Computed values

formula & symmetry & case & theory & remark & result \\
\hline
Si & - & In–Se defect pair (In_Si–Se_Si), most stable configuration of each charge state & r2SCAN & - & lowest principal value of the elastic dipole (positive if it expands the crystal) (charge 0) 5.5 eV; middle principal value of the elastic dipole (positive if it expands the crystal) (charge 0) 11.2 eV; highest principal value of the elastic dipole (positive if it expands the crystal) (charge 0) 11.2 eV \\
aluminum arsenide (AlAs) & - & interstitial B (B_i), ground-state configuration along the migration path & r2SCAN & a rival form or path lies close; not checked against measurements & lowest principal value of the elastic dipole (positive if it expands the crystal) (charge -1, Fermi level at the valence band top) 6.1 eV; middle principal value of the elastic dipole (positive if it expands the crystal) (charge -1, Fermi level at the valence band top) 7.7 eV; highest principal value of the elastic dipole (positive if it expands the crystal) (charge -1, Fermi level at the valence band top) 10.3 eV \\
monoclinic Ga2O3 & - & Li–Si defect pair (Li_Ga–Si_Ga), most stable configuration of each charge state & HSE06 & not checked against measurements & lowest principal value of the elastic dipole (positive if it expands the crystal) (charge -1, Fermi level at the valence band top) -3.1 eV; middle principal value of the elastic dipole (positive if it expands the crystal) (charge -1, Fermi level at the valence band top) -2.1 eV; highest principal value of the elastic dipole (positive if it expands the crystal) (charge -1, Fermi level at the valence band top) 0.0 eV \\
aluminum nitride (AlN) & - & S–S defect pair (S_N–S_N), most stable configuration of each charge state & HSE06 & the pair may not be bound; not checked against measurements & lowest principal value of the elastic dipole (positive if it expands the crystal) (charge +1, Fermi level at the valence band top) 31.0 eV; middle principal value of the elastic dipole (positive if it expands the crystal) (charge +1, Fermi level at the valence band top) 31.0 eV; highest principal value of the elastic dipole (positive if it expands the crystal) (charge +1, Fermi level at the valence band top) 42.2 eV \\
alpha-Al2O3 & - & Cl–Ga defect pair (Cl_O–Ga_Al), most stable configuration of each charge state & r2SCAN & the supercell may bias an open shell's anisotropy; not checked against measurements & lowest principal value of the elastic dipole (positive if it expands the crystal) (charge +2, Fermi level at the valence band top) 17.1 eV; middle principal value of the elastic dipole (positive if it expands the crystal) (charge +2, Fermi level at the valence band top) 21.7 eV; highest principal value of the elastic dipole (positive if it expands the crystal) (charge +2, Fermi level at the valence band top) 39.4 eV \\
wurtzite GaN & P63mc & Be on Ga's site next to Cd on Ga's site, in its lowest form at each charge & DD-r2SCAN & not checked against measurements & lowest principal value of the elastic dipole (positive if it expands the crystal) (charge -1, Fermi level at the valence band top) -0.7 eV; middle principal value of the elastic dipole (positive if it expands the crystal) (charge -1, Fermi level at the valence band top) 2.5 eV; highest principal value of the elastic dipole (positive if it expands the crystal) (charge -1, Fermi level at the valence band top) 5.4 eV \\
zinc oxide (ZnO) & - & interstitial Au (Au_i), ground-state configuration along the migration path & PBEsol & a rival form or path lies close; not checked against measurements & lowest principal value of the elastic dipole (positive if it expands the crystal) (charge +1, Fermi level at the valence band top) 18.2 eV; middle principal value of the elastic dipole (positive if it expands the crystal) (charge +1, Fermi level at the valence band top) 18.3 eV; highest principal value of the elastic dipole (positive if it expands the crystal) (charge +1, Fermi level at the valence band top) 23.4 eV \\
4H-SiC & P63mc & vacancy of Si next to interstitial F, in its lowest form at each charge & DD-r2SCAN & not checked against measurements & lowest principal value of the elastic dipole (positive if it expands the crystal) (charge -2, Fermi level at the valence band top) 8.1 eV; middle principal value of the elastic dipole (positive if it expands the crystal) (charge -2, Fermi level at the valence band top) 10.8 eV; highest principal value of the elastic dipole (positive if it expands the crystal) (charge -2, Fermi level at the valence band top) 20.2 eV \\
alpha-quartz SiO2 & P3221, No. 154 & Al–S defect pair (Al_Si–S_O), most stable configuration of each charge state & HSE06 & not checked against measurements & lowest principal value of the elastic dipole (positive if it expands the crystal) (charge -1, Fermi level at the valence band top) 2.0 eV; middle principal value of the elastic dipole (positive if it expands the crystal) (charge -1, Fermi level at the valence band top) 4.8 eV; highest principal value of the elastic dipole (positive if it expands the crystal) (charge -1, Fermi level at the valence band top) 11.4 eV \\
cuprite (Cu2O) & - & Cl–vacancy defect pair (Cl_O–V_O), most stable configuration of each charge state & HSE06 & not checked against measurements & lowest principal value of the elastic dipole (positive if it expands the crystal) (charge -1, Fermi level at the valence band top) -11.9 eV; middle principal value of the elastic dipole (positive if it expands the crystal) (charge -1, Fermi level at the valence band top) -8.7 eV; highest principal value of the elastic dipole (positive if it expands the crystal) (charge -1, Fermi level at the valence band top) -0.2 eV \\
zinc-blende GaAs & F-43m & O on As's site next to Si on Ga's site, in its lowest form at each charge & DD-r2SCAN & - & lowest principal value of the elastic dipole (positive if it expands the crystal) (charge +2, Fermi level at the valence band top) -7.9 eV; middle principal value of the elastic dipole (positive if it expands the crystal) (charge +2, Fermi level at the valence band top) 2.2 eV; highest principal value of the elastic dipole (positive if it expands the crystal) (charge +2, Fermi level at the valence band top) 3.0 eV \\
tetragonal rutile SnO2 & - & substitutional Au impurity at the Sn site (Au_Sn), most stable configuration of each charge state & HSE06 & the supercell may bias an open shell's anisotropy; not checked against measurements & lowest principal value of the elastic dipole (positive if it expands the crystal) (charge 0) -4.2 eV; middle principal value of the elastic dipole (positive if it expands the crystal) (charge 0) -1.4 eV; highest principal value of the elastic dipole (positive if it expands the crystal) (charge 0) 6.1 eV \\
rhombohedral LaAlO3 & R-3c, No. 167 & interstitial As (As_i), ground-state configuration along the migration path & HSE06 & rough, as the host's stress is far from linear; not checked against measurements & lowest principal value of the elastic dipole (positive if it expands the crystal) (charge +3, Fermi level at the valence band top) 22.6 eV; middle principal value of the elastic dipole (positive if it expands the crystal) (charge +3, Fermi level at the valence band top) 24.6 eV; highest principal value of the elastic dipole (positive if it expands the crystal) (charge +3, Fermi level at the valence band top) 50.1 eV \\
anatase (TiO2) & - & interstitial Ag (Ag_i), ground-state configuration along the migration path & r2SCAN & not checked against measurements & lowest principal value of the elastic dipole (positive if it expands the crystal) (charge +1, Fermi level at the valence band top) 10.3 eV; middle principal value of the elastic dipole (positive if it expands the crystal) (charge +1, Fermi level at the valence band top) 13.9 eV; highest principal value of the elastic dipole (positive if it expands the crystal) (charge +1, Fermi level at the valence band top) 13.9 eV \\
monoclinic ZrO2 & P21/c, No. 14 & interstitial Fe (Fe_i), ground-state configuration along the migration path & r2SCAN & the supercell may bias an open shell's anisotropy; not checked against measurements & lowest principal value of the elastic dipole (positive if it expands the crystal) (charge 0) 3.6 eV; middle principal value of the elastic dipole (positive if it expands the crystal) (charge 0) 7.1 eV; highest principal value of the elastic dipole (positive if it expands the crystal) (charge 0) 15.8 eV \\
Ge & - & N–Si defect pair (N_Ge–Si_Ge), most stable configuration of each charge state & DD-r2SCAN & - & lowest principal value of the elastic dipole (positive if it expands the crystal) (charge +1, Fermi level at the valence band top) -14.0 eV; middle principal value of the elastic dipole (positive if it expands the crystal) (charge +1, Fermi level at the valence band top) -12.2 eV; highest principal value of the elastic dipole (positive if it expands the crystal) (charge +1, Fermi level at the valence band top) -12.2 eV \\